Formula	Functional	Specific GB resistivity γ [fΩ m²]
Σ11(332) molybdenum grain boundary with the atom at its largest-volume site removed	LDA (CP2K, unrelaxed, minimal basis)	0.598
a Σ3(111) grain boundary in Cu with its roomy atom taken out and S for its tight atom, in a 3-fold cell	r2SCAN (CP2K, on a learned potential's structure)	0.9831
Ru (101̄3) grain boundary with interstitial C at site 1 and substitutional S at the loose site	r2SCAN (our DFT code, on a learned potential's structure, mesh ang: 32, transmission mesh ang: 130)	0.6839
a Σ13(510) grain boundary in Ir	LDA (CP2K, on a learned potential's structure)	0.5652